Calculated properties

1. Sb₈Te₉ [R3̄m]: rev-vdW-DF2 volumetric mass density 6.37 g/cm3, energy relative to competing phases -2 meV per atom, electronic DOS g(EF) 0.01 per eV per atom